Relaxed structures from a DFT study of a C dangling bond (backed by three Si) near the interface of SiO2 on the polar faces of 4H-SiC (model 3)

They can include metastable forms and reference structures, such as a clean host or a free molecule. Learned potentials proposed many of the starting structures, and made any amorphous part.

A reaction's end (C91H8O62Si119), relaxed in r2SCAN:
280
Lattice="11.0972 0 0 -0.4268 11.089 0 -0.2774 0.1456 26.3739" pbc="T T T"
H 9.186 5.234 0.004
C 4.124 4.498 0.602
C 9.347 6.135 0.637
C 3.268 7.489 0.586
C 0.036 0.059 0.736
C 8.025 0.795 0.661
C 5.018 1.531 0.692
C 1.954 2.189 0.742
C 10.122 3.009 0.711
C 7.127 3.763 0.68
C 1.156 5.215 0.731
C 5.507 9.648 0.67
C 6.301 6.706 0.752
C 0.342 8.189 0.798
C 8.507 8.989 0.817
C 2.413 10.415 0.833
Si 9.781 1.311 1.23
Si 3.701 2.756 1.234
Si 6.724 2.011 1.304
Si 0.67 3.481 1.291
Si 5.841 4.981 1.308
Si 2.863 5.737 1.26
Si 7.989 7.229 1.344
Si 5.002 7.947 1.295
Si 4.183 10.888 1.274
Si 8.842 4.015 1.355
Si -0.052 6.467 1.365
Si 2.035 8.671 1.378
Si 10.229 9.463 1.404
Si 7.173 10.198 1.359
Si 1.619 0.553 1.609
C 9.727 1.265 3.197
C 6.725 2.023 3.193
C 3.722 2.763 3.162
C 0.754 3.499 3.217
C 8.846 4.269 3.203
C 5.853 4.983 3.193
C 2.882 5.732 3.173
C -0.1 6.459 3.238
C 8.013 7.216 3.218
C 5.007 7.943 3.192
C 7.164 10.165 3.233
C 4.167 10.891 3.192
C 2.039 8.668 3.262
C 10.175 9.428 3.28
C 1.612 0.545 3.402
Si 6.299 0.298 3.844
Si 8.444 2.498 3.829
Si 5.433 3.256 3.817
Si 2.452 3.999 3.821
Si 10.578 4.731 3.847
Si 7.563 5.485 3.836
Si 4.577 6.218 3.829
Si 6.719 8.439 3.842
Si 3.34 1.05 3.879
Si 0.306 1.797 3.894
Si 1.612 6.946 3.868
Si 9.726 7.7 3.87
Si 3.742 9.173 3.859
Si 0.766 9.891 3.941
Si 8.879 10.657 3.87
C 6.301 0.295 5.738
C 8.437 2.517 5.727
C 5.441 3.257 5.717
C 2.463 4.002 5.73
C 10.571 4.74 5.744
C 7.574 5.479 5.73
C 4.584 6.218 5.726
C 6.721 8.428 5.737
C 3.328 1.046 5.768
C 0.321 1.788 5.78
C 1.609 6.951 5.76
C 9.718 7.694 5.762
C 3.74 9.175 5.754
C 0.759 9.902 5.815
C 8.867 10.645 5.765
Si 6.723 2.024 6.347
Si 5.863 4.985 6.348
Si 1.609 0.555 6.402
Si 9.715 1.284 6.378
Si 3.74 2.775 6.367
Si 0.757 3.513 6.38
Si 8.863 4.247 6.353
Si 2.886 5.72 6.374
Si -0.097 6.464 6.385
Si 8.007 7.202 6.366
Si 5.013 7.937 6.37
Si 2.039 8.671 6.408
Si 10.142 9.415 6.41
Si 7.156 10.149 6.37
Si 4.171 10.896 6.382
C 6.721 2.019 8.23
C 8.871 4.249 8.235
C 5.862 4.985 8.235
C 1.605 0.554 8.297
C 9.715 1.281 8.256
C 3.733 2.772 8.25
C 0.76 3.514 8.271
C 2.882 5.724 8.266
C -0.091 6.475 8.277
C 8.013 7.203 8.251
C 5.01 7.933 8.259
C 2.035 8.674 8.298
C 10.144 9.418 8.302
C 7.155 10.14 8.258
C 4.162 10.892 8.264
Si 7.155 3.753 8.836
Si 10.988 0.058 8.93
Si 8.008 0.782 8.863
Si 5.003 1.537 8.873
Si 2.039 2.283 8.919
Si 10.146 3.003 8.875
Si 4.152 4.489 8.889
Si 1.179 5.239 8.913
Si 9.298 5.979 8.882
Si 6.307 6.712 8.87
Si 3.306 7.438 8.923
Si 0.329 8.195 8.946
Si 8.442 8.915 8.922
Si 5.444 9.657 8.886
Si 2.457 10.402 8.918
C 8 0.77 10.736
C 7.159 3.755 10.7
C 6.315 6.715 10.749
C 10.981 0.065 10.842
C 4.993 1.535 10.757
C 2.042 2.289 10.829
C 10.146 2.993 10.755
C 4.144 4.49 10.783
C 1.173 5.242 10.814
C 9.315 5.983 10.768
C 3.297 7.434 10.834
C 8.453 8.905 10.836
C 5.44 9.65 10.771
C 2.453 10.406 10.813
C 0.334 8.21 10.868
Si 6.72 2.022 11.288
Si 8.877 4.247 11.314
Si 5.872 4.985 11.311
Si 1.604 0.56 11.443
Si 9.665 1.293 11.43
Si 0.737 3.516 11.416
Si 8.021 7.159 11.44
Si 5.021 7.92 11.395
Si 7.152 10.138 11.391
Si 4.169 10.892 11.395
Si 3.758 2.78 11.47
Si 2.869 5.703 11.478
Si -0.089 6.479 11.468
Si 2.047 8.698 11.496
Si 10.147 9.438 11.519
C 6.714 2.001 13.098
C 8.903 4.258 13.137
C 5.854 4.99 13.128
C 1.604 0.593 13.327
C 0.706 3.522 13.297
C 5.026 7.886 13.269
C 7.138 10.114 13.266
C 4.188 10.887 13.279
C 9.611 1.303 13.356
C 2.863 5.681 13.439
C -0.065 6.491 13.389
C 8.026 7.114 13.369
C 2.079 8.726 13.433
C 3.79 2.785 13.452
C 10.153 9.464 13.484
Si 6.32 0.337 13.776
Si 0.237 1.799 13.848
Si 3.359 1.028 13.923
Si 8.282 2.658 13.866
Si 5.645 3.304 13.896
Si 10.51 4.763 13.893
Si 7.534 5.269 13.888
Si 4.63 6.144 13.867
Si 6.738 8.356 13.851
Si 2.386 3.919 14.047
Si 1.649 7 14.041
Si 9.713 7.687 14.023
Si 3.852 9.165 13.97
Si 8.776 10.665 14.004
Si 0.805 9.997 14.074
C 7.162 3.733 15.115
O 6.439 0.554 15.394
O 3.422 0.849 15.547
O 0.09 1.868 15.462
O 10.204 4.828 15.525
O 4.849 5.945 15.479
H 9.699 7.655 15.506
O 6.7 8.254 15.477
O 4.221 9.145 15.604
O 8.453 10.679 15.639
O 2.048 3.641 15.682
O 1.774 7.199 15.679
O 1.014 10.247 15.721
H 7.17 3.727 16.201
Si 1.013 2.649 16.529
Si 5.544 8.745 16.502
Si 7.103 11.102 16.457
Si 2.401 0.17 16.601
Si 10.507 4.882 17.111
Si 4.706 6.043 17.076
Si 1.863 6.754 17.234
O 1.705 1.448 17.346
O 6.294 9.951 17.287
O 7.904 1.203 17.464
O 0.001 3.43 17.522
O 0.583 5.876 17.504
O 3.173 5.864 17.496
O 5.206 7.53 17.515
O 5.511 4.851 17.79
O 2.73 10.531 17.816
O 9.318 5.488 18.036
O 1.831 7.851 18.422
Si 7.605 1.662 18.962
O 7.043 3.176 19.015
Si 5.725 4.094 19.2
O 10.51 7.645 19.43
Si 2.59 10.525 19.43
Si 9.631 6.263 19.456
O 4.469 3.161 19.62
O 6.533 0.675 19.69
Si 0.913 8.216 19.721
O 9.002 1.598 19.777
O 1.164 9.826 19.839
O 3.842 9.607 19.92
O 8.184 6.665 20.034
O 3.075 0.929 20.072
O 5.97 5.216 20.334
O 10.436 5.171 20.361
O 5.891 7.867 20.525
Si 3.855 2.175 20.763
Si 6.77 6.54 20.795
Si 4.783 8.93 21.048
O 1.362 7.618 21.171
Si 6.287 0.597 21.304
Si 9.062 1.686 21.385
O 5.039 1.547 21.677
O 2.931 3.048 21.753
O 9.414 3.186 21.82
Si 10.365 4.485 21.823
O 5.584 10.157 21.761
O 10.143 0.664 21.999
O 7.615 1.226 21.982
O 2.797 5.696 22.098
O 3.818 8.125 22.053
Si 2.47 7.272 22.301
O 0.702 4.132 22.448
O 7.091 6.346 22.377
Si 2.303 4.248 22.628
O 9.645 5.553 22.778
O 8.737 9.649 23.24
Si 8.257 5.99 23.426
Si 9.509 11.065 23.439
O 2.012 7.599 23.86
O -0.122 11.012 24.11
O 2.723 4.183 24.208
O 8.67 7.299 24.261
Si 8.051 8.759 24.4
O 9.026 0.822 24.458
O 7.786 4.944 24.542
O 6.448 8.626 24.515
O 7.134 2.436 24.64
O 5.299 4.158 24.615
O 3.958 9.119 24.683
O 5.962 11.112 24.663
O 4.075 6.414 24.76
Si 3.163 7.74 25.05
Si 3.924 4.829 25.108
Si 7.599 1.007 25.184
Si 6.775 3.877 25.195
Si 5.382 9.686 25.187
Si 0.829 0.389 25.557
O 1.415 1.942 25.695
O 8.555 9.405 25.787
O 1.739 10.517 25.785
H 4.748 1.659 25.967
H 0.823 5.364 26.006
H 6.041 6.855 26.03
H 9.215 6.83 26.063
H 0.076 8.347 26.074

A reaction's end (C91H8O62Si119), relaxed in r2SCAN:
280
Lattice="11.0972 0 0 -0.4268 11.089 0 -0.2774 0.1456 26.3739" pbc="T T T"
H 1.009 4.466 0.053
C 1.205 5.461 0.503
C 4.119 4.496 0.598
C 3.294 7.513 0.585
C 0.031 0.058 0.741
C 8.017 0.789 0.66
C 5.015 1.533 0.693
C 1.961 2.172 0.742
C 10.086 2.998 0.71
C 7.129 3.764 0.669
C 5.512 9.655 0.668
C 9.284 5.956 0.781
C 6.308 6.712 0.754
C 0.325 8.194 0.799
C 8.508 8.982 0.816
C 2.416 10.407 0.829
Si 9.753 1.296 1.233
Si 3.711 2.76 1.243
Si 2.905 5.771 1.239
Si 6.732 2.031 1.298
Si 8.87 4.205 1.294
Si 5.856 4.979 1.298
Si -0.145 6.483 1.349
Si 8.024 7.199 1.337
Si 5.023 7.957 1.296
Si 4.188 10.888 1.271
Si 0.573 3.221 1.393
Si 2.029 8.662 1.375
Si 10.218 9.462 1.41
Si 7.174 10.191 1.361
Si 1.618 0.516 1.618
C 9.718 1.257 3.201
C 6.722 2.02 3.191
C 3.721 2.76 3.163
C 0.754 3.509 3.216
C 8.839 4.24 3.213
C 5.853 4.98 3.188
C 2.875 5.731 3.151
C -0.1 6.451 3.229
C 8.011 7.215 3.224
C 5.007 7.943 3.193
C 7.16 10.161 3.236
C 4.163 10.888 3.19
C 2.036 8.665 3.258
C 10.171 9.424 3.285
C 1.61 0.539 3.406
Si 6.298 0.298 3.841
Si 8.438 2.506 3.828
Si 5.438 3.255 3.815
Si 2.465 4.003 3.815
Si 10.543 4.735 3.847
Si 7.572 5.472 3.834
Si 4.581 6.216 3.82
Si 6.721 8.432 3.845
Si 3.341 1.046 3.881
Si 0.292 1.771 3.908
Si 1.605 6.942 3.859
Si 9.719 7.693 3.871
Si 3.74 9.169 3.857
Si 0.761 9.881 3.946
Si 8.871 10.65 3.876
C 6.297 0.291 5.737
C 8.432 2.508 5.732
C 5.439 3.254 5.716
C 2.459 4 5.721
C 10.569 4.736 5.743
C 7.571 5.475 5.733
C 4.58 6.215 5.72
C 6.717 8.425 5.74
C 3.325 1.043 5.768
C 0.316 1.786 5.783
C 1.606 6.947 5.754
C 9.717 7.689 5.763
C 3.736 9.171 5.753
C 0.757 9.898 5.817
C 8.863 10.64 5.769
Si 6.72 2.019 6.348
Si 5.861 4.982 6.346
Si 1.608 0.55 6.404
Si 9.705 1.28 6.383
Si 3.739 2.772 6.365
Si 0.754 3.514 6.38
Si 8.858 4.24 6.352
Si 2.883 5.719 6.371
Si -0.099 6.46 6.384
Si 8.003 7.197 6.367
Si 5.01 7.933 6.368
Si 2.038 8.666 6.407
Si 10.138 9.41 6.413
Si 7.151 10.145 6.372
Si 4.169 10.892 6.382
C 6.717 2.016 8.232
C 3.729 2.77 8.248
C 8.868 4.245 8.236
C 5.858 4.983 8.234
C 1.601 0.551 8.297
C 9.713 1.277 8.259
C 0.758 3.511 8.27
C 2.879 5.721 8.263
C -0.094 6.471 8.276
C 8.011 7.2 8.252
C 5.006 7.93 8.258
C 2.032 8.671 8.297
C 10.142 9.415 8.304
C 7.152 10.137 8.26
C 4.159 10.889 8.264
Si 7.152 3.751 8.836
Si 10.985 0.054 8.932
Si 8.004 0.779 8.865
Si 5 1.534 8.873
Si 2.037 2.28 8.919
Si 10.143 3.001 8.875
Si 4.149 4.487 8.888
Si 1.177 5.236 8.913
Si 9.296 5.976 8.882
Si 6.304 6.709 8.87
Si 3.303 7.435 8.923
Si 0.326 8.192 8.947
Si 8.439 8.912 8.923
Si 5.44 9.654 8.887
Si 2.454 10.399 8.918
C 7.998 0.767 10.738
C 7.157 3.753 10.7
C 6.313 6.713 10.749
C 10.978 0.062 10.844
C 4.989 1.533 10.757
C 2.04 2.287 10.828
C 10.144 2.991 10.756
C 4.141 4.488 10.783
C 1.171 5.24 10.814
C 9.313 5.981 10.769
C 3.294 7.431 10.834
C 8.45 8.903 10.838
C 5.437 9.647 10.772
C 2.45 10.404 10.813
C 0.332 8.207 10.869
Si 6.717 2.02 11.288
Si 8.875 4.244 11.315
Si 5.87 4.983 11.312
Si 1.601 0.558 11.444
Si 9.662 1.291 11.431
Si 0.734 3.514 11.416
Si 8.019 7.157 11.442
Si 5.018 7.917 11.396
Si 7.149 10.136 11.393
Si 4.166 10.889 11.395
Si 3.756 2.778 11.471
Si 2.867 5.7 11.479
Si -0.091 6.477 11.469
Si 2.045 8.695 11.497
Si 10.144 9.436 11.52
C 6.711 2 13.098
C 8.901 4.256 13.137
C 5.852 4.989 13.129
C 1.602 0.591 13.327
C 0.704 3.52 13.297
C 5.024 7.884 13.271
C 7.135 10.112 13.268
C 4.185 10.886 13.278
C 9.609 1.301 13.357
C 2.861 5.679 13.441
C -0.066 6.489 13.39
C 8.023 7.112 13.37
C 2.076 8.724 13.434
C 3.787 2.784 13.452
C 10.15 9.463 13.485
Si 6.317 0.335 13.777
Si 0.235 1.797 13.849
Si 3.356 1.027 13.923
Si 8.279 2.656 13.866
Si 5.643 3.303 13.897
Si 10.509 4.761 13.893
Si 7.532 5.267 13.889
Si 4.629 6.141 13.871
Si 6.735 8.355 13.852
Si 2.384 3.917 14.048
Si 1.647 6.999 14.043
Si 9.711 7.685 14.024
Si 3.85 9.164 13.97
Si 8.773 10.664 14.005
Si 0.803 9.996 14.075
C 7.16 3.73 15.116
O 6.435 0.555 15.394
O 3.42 0.849 15.546
O 0.087 1.869 15.462
O 10.205 4.827 15.524
O 4.851 5.94 15.483
H 9.698 7.652 15.507
O 6.697 8.255 15.479
O 4.218 9.148 15.603
O 8.449 10.682 15.64
O 2.045 3.64 15.683
O 1.776 7.199 15.68
O 1.012 10.246 15.722
H 7.166 3.724 16.201
Si 1.01 2.649 16.53
Si 5.54 8.748 16.502
Si 7.099 11.106 16.459
Si 2.398 0.17 16.601
Si 10.508 4.884 17.11
Si 4.707 6.045 17.081
Si 1.865 6.755 17.235
O 1.702 1.448 17.346
O 6.291 9.954 17.288
O 7.896 1.209 17.464
O 0 3.431 17.523
O 0.584 5.877 17.505
O 3.173 5.861 17.496
O 5.198 7.535 17.515
O 5.516 4.866 17.809
O 2.729 10.535 17.816
O 9.318 5.494 18.028
O 1.837 7.852 18.424
Si 7.601 1.665 18.964
O 7.046 3.181 19.022
Si 5.733 4.105 19.218
Si 9.629 6.273 19.447
O 10.515 7.65 19.426
Si 2.586 10.536 19.43
O 4.475 3.176 19.638
O 6.526 0.681 19.69
Si 0.916 8.221 19.72
O 9 1.591 19.776
O 1.16 9.833 19.836
O 3.835 9.621 19.926
O 8.18 6.687 20.008
O 3.069 0.943 20.067
O 5.991 5.219 20.357
O 10.423 5.176 20.356
O 5.879 7.875 20.496
Si 3.854 2.181 20.77
Si 6.777 6.565 20.789
Si 4.782 8.935 21.042
O 1.364 7.628 21.173
Si 6.284 0.598 21.305
Si 9.061 1.681 21.383
O 5.032 1.541 21.682
O 2.929 3.049 21.765
O 9.418 3.181 21.814
Si 10.354 4.49 21.819
O 5.589 10.156 21.759
O 10.137 0.652 21.995
O 7.613 1.227 21.981
O 2.796 5.698 22.096
O 3.824 8.124 22.05
Si 2.475 7.276 22.299
O 0.695 4.141 22.439
O 7.114 6.424 22.369
Si 2.294 4.253 22.627
O 9.635 5.556 22.773
O 8.759 9.626 23.249
Si 8.254 6.007 23.429
Si 9.507 11.054 23.437
O 2.025 7.601 23.864
O -0.119 11.021 24.107
O 2.696 4.196 24.214
O 8.687 7.28 24.31
Si 8.076 8.741 24.421
O 9.028 0.814 24.453
O 7.734 4.94 24.489
O 6.468 8.624 24.526
O 7.143 2.435 24.639
O 5.273 4.115 24.609
O 3.978 9.12 24.672
O 5.964 11.113 24.657
O 4.085 6.407 24.76
Si 3.188 7.744 25.044
Si 3.92 4.821 25.102
Si 7.601 1.006 25.18
Si 6.763 3.875 25.191
Si 5.4 9.685 25.185
Si 0.82 0.377 25.561
O 1.414 1.935 25.714
O 8.56 9.433 25.793
O 1.737 10.516 25.783
H 0.94 6.12 25.901
H 4.745 1.666 25.968
H 6.053 6.856 26.033
H 9.04 6.113 26.066
H 0.039 8.358 26.075

A reaction's end (C91H8O62Si119), relaxed in r2SCAN:
280
Lattice="11.0972 0 0 -0.4268 11.089 0 -0.2774 0.1456 26.3739" pbc="T T T"
H 8.803 1.243 0.299
C 7.824 0.764 0.513
C 7.142 3.767 0.645
C 4.122 4.507 0.607
C 3.264 7.488 0.591
C 5.497 9.652 0.647
C 4.987 1.544 0.697
C 10.146 3.028 0.739
C 1.16 5.243 0.739
C 6.316 6.72 0.744
C 0.077 0.063 0.777
C 1.966 2.202 0.766
C 9.301 5.963 0.786
C 0.329 8.187 0.795
C 8.525 8.99 0.803
C 2.422 10.405 0.824
Si 6.682 2.064 1.282
Si 3.702 2.777 1.252
Si 0.698 3.519 1.298
Si 8.892 4.21 1.293
Si 5.86 4.989 1.287
Si 2.863 5.746 1.27
Si 8.04 7.2 1.334
Si 5.007 7.945 1.283
Si 7.171 10.168 1.329
Si 4.186 10.893 1.27
Si 10.099 1.416 1.419
Si -0.107 6.462 1.363
Si 2.026 8.66 1.376
Si 10.232 9.456 1.419
Si 1.68 0.554 1.631
C 9.745 1.268 3.237
C 6.738 2.028 3.175
C 3.733 2.773 3.175
C 0.772 3.513 3.232
C 8.854 4.252 3.214
C 5.869 4.989 3.182
C 2.893 5.74 3.18
C -0.091 6.465 3.249
C 8.023 7.224 3.222
C 5.016 7.95 3.184
C 7.176 10.175 3.208
C 4.176 10.894 3.188
C 2.045 8.673 3.261
C 10.186 9.429 3.289
C 1.634 0.55 3.419
Si 6.31 0.306 3.831
Si 8.445 2.531 3.828
Si 5.448 3.267 3.815
Si 2.467 4.014 3.836
Si 7.586 5.481 3.832
Si 4.593 6.223 3.824
Si 6.731 8.44 3.833
Si 3.362 1.058 3.892
Si 0.35 1.817 3.931
Si 10.573 4.737 3.854
Si 1.616 6.948 3.871
Si 9.733 7.696 3.878
Si 3.75 9.175 3.855
Si 8.887 10.643 3.876
Si 0.778 9.892 3.95
C 6.311 0.3 5.73
C 8.445 2.516 5.729
C 5.455 3.263 5.716
C 2.476 4.008 5.741
C 7.584 5.484 5.733
C 4.597 6.224 5.724
C 6.73 8.437 5.732
C 3.342 1.052 5.777
C 0.334 1.794 5.8
C 10.581 4.744 5.755
C 1.62 6.956 5.765
C 9.728 7.699 5.769
C 3.748 9.18 5.753
C 0.769 9.907 5.822
C 8.875 10.649 5.765
Si 6.734 2.027 6.348
Si 5.876 4.992 6.349
Si 1.624 0.557 6.413
Si 9.72 1.289 6.384
Si 3.754 2.782 6.373
Si 0.769 3.526 6.392
Si 8.871 4.25 6.354
Si 2.899 5.728 6.378
Si -0.087 6.468 6.39
Si 8.014 7.206 6.366
Si 5.024 7.942 6.368
Si 2.05 8.674 6.412
Si 10.151 9.417 6.415
Si 7.163 10.153 6.37
Si 4.184 10.899 6.383
C 6.729 2.022 8.232
C 8.879 4.252 8.239
C 5.87 4.99 8.237
C 1.615 0.558 8.304
C 9.724 1.284 8.26
C 3.744 2.777 8.255
C 0.771 3.519 8.28
C 2.892 5.73 8.27
C -0.082 6.479 8.282
C 8.021 7.208 8.252
C 5.019 7.938 8.259
C 2.045 8.679 8.301
C 10.153 9.424 8.306
C 7.164 10.145 8.258
C 4.173 10.895 8.266
Si 7.163 3.757 8.838
Si 10.997 0.062 8.935
Si 8.016 0.786 8.866
Si 5.013 1.54 8.876
Si 2.05 2.288 8.924
Si 10.154 3.008 8.878
Si 4.161 4.494 8.893
Si 1.189 5.245 8.918
Si 9.306 5.984 8.884
Si 6.316 6.716 8.872
Si 3.316 7.443 8.927
Si 0.338 8.2 8.95
Si 8.45 8.92 8.923
Si 5.453 9.661 8.888
Si 2.467 10.406 8.922
C 8.008 0.773 10.739
C 7.166 3.758 10.702
C -0.108 0.069 10.845
C 5 1.538 10.761
C 2.051 2.293 10.832
C 10.153 2.997 10.758
C 4.151 4.494 10.788
C 1.182 5.247 10.818
C 9.323 5.987 10.77
C 6.323 6.718 10.751
C 3.305 7.438 10.837
C 8.46 8.909 10.838
C 5.448 9.653 10.774
C 2.461 10.41 10.816
C 0.342 8.214 10.87
Si 6.727 2.026 11.291
Si 8.884 4.25 11.315
Si 5.88 4.989 11.315
Si 1.612 0.564 11.445
Si 9.672 1.297 11.432
Si 0.745 3.52 11.418
Si 8.028 7.163 11.443
Si 5.029 7.923 11.399
Si 7.16 10.142 11.394
Si 4.177 10.895 11.398
Si 3.767 2.784 11.475
Si 2.877 5.707 11.482
Si -0.082 6.483 11.47
Si 2.055 8.702 11.499
Si 10.154 9.442 11.52
C 6.721 2.005 13.101
C 8.909 4.261 13.137
C 5.861 4.995 13.132
C 1.611 0.596 13.328
C 0.714 3.525 13.298
C 5.032 7.889 13.273
C 7.144 10.117 13.269
C 4.195 10.891 13.281
C 9.618 1.306 13.358
C 2.869 5.685 13.444
C -0.059 6.494 13.39
C 8.032 7.118 13.371
C 2.085 8.73 13.435
C 3.797 2.789 13.458
C 10.159 9.467 13.483
Si 6.328 0.341 13.779
Si 0.244 1.802 13.848
Si 3.365 1.031 13.926
Si 8.289 2.661 13.868
Si 5.653 3.308 13.9
Si 10.517 4.766 13.891
Si 7.542 5.273 13.89
Si 4.636 6.147 13.873
Si 6.744 8.359 13.854
Si 1.653 7.004 14.043
Si 9.72 7.691 14.024
Si 3.859 9.169 13.972
Si 8.783 10.668 14.005
Si 2.392 3.922 14.051
Si 0.809 10 14.073
C 7.17 3.737 15.118
O 6.448 0.559 15.396
O 3.425 0.846 15.55
O 0.095 1.871 15.461
O 10.208 4.827 15.52
O 4.852 5.946 15.485
H 9.707 7.658 15.507
O 6.705 8.256 15.48
O 4.227 9.152 15.605
O 8.461 10.681 15.64
O 2.051 3.645 15.685
O 1.771 7.205 15.681
O 1.009 10.251 15.72
H 7.176 3.731 16.204
Si 1.015 2.653 16.53
Si 5.548 8.75 16.503
Si 7.112 11.105 16.459
Si 2.396 0.171 16.6
Si 10.504 4.881 17.106
Si 4.703 6.051 17.082
Si 1.854 6.758 17.235
O 1.707 1.452 17.346
O 6.301 9.955 17.288
O 7.916 1.206 17.465
O -0.001 3.43 17.521
O 0.577 5.875 17.503
O 3.168 5.875 17.498
O 5.204 7.538 17.517
O 5.502 4.865 17.809
O 2.712 10.523 17.816
O 9.305 5.485 18.017
O 1.814 7.852 18.425
Si 7.595 1.664 18.959
O 7.023 3.173 19.009
Si 5.708 4.091 19.211
Si 9.607 6.253 19.443
O 10.487 7.634 19.427
Si 2.557 10.522 19.428
O 4.448 3.157 19.619
O 6.519 0.669 19.67
Si 0.887 8.211 19.72
O 8.985 1.611 19.789
O 1.13 9.823 19.836
O 3.807 9.606 19.924
O 8.153 6.656 20.006
O 3.033 0.931 20.061
O 10.406 5.147 20.339
O 5.963 5.192 20.364
O 5.846 7.843 20.5
Si 3.824 2.169 20.756
Si 6.751 6.537 20.791
Si 4.754 8.914 21.037
O 1.336 7.614 21.17
Si 6.258 0.581 21.28
Si 9.027 1.697 21.396
O 5.003 1.518 21.658
O 5.579 10.136 21.731
O 2.911 3.042 21.756
O 9.38 3.195 21.843
Si 10.342 4.49 21.815
O 10.095 0.664 22.018
O 7.573 1.227 21.971
O 2.771 5.689 22.097
O 3.789 8.119 22.053
Si 2.441 7.265 22.302
O 0.677 4.124 22.438
O 7.093 6.395 22.371
Si 2.278 4.241 22.629
O 9.643 5.598 22.741
O 8.781 9.584 23.24
Si 8.252 5.991 23.415
Si 9.452 11.047 23.447
O 1.97 7.583 23.86
O 2.693 4.175 24.211
O -0.195 11.079 24.154
O 8.632 7.252 24.329
O 8.861 0.74 24.418
Si 8.072 8.732 24.422
O 7.79 4.877 24.454
O 6.461 8.673 24.522
O 5.736 11.113 24.532
O 7.025 2.44 24.551
O 5.274 4.19 24.599
O 3.915 9.081 24.67
O 4.037 6.406 24.755
Si 7.384 0.973 25.017
Si 3.895 4.825 25.11
Si 3.118 7.716 25.054
Si 6.752 3.887 25.164
Si 5.325 9.668 25.157
Si 0.833 0.418 25.575
O 1.429 1.96 25.72
O 8.595 9.413 25.784
O 1.729 10.528 25.78
H 4.706 1.684 25.972
H 0.821 5.38 26.015
H 6.061 6.862 26.022
H 9.07 6.117 26.071
H 0.049 8.347 26.071
